First-principles data

Calculations on O6 Pb2 Ti1 Zr1 (Cm) with LDA yield an electron effective mass of 0.64 m0.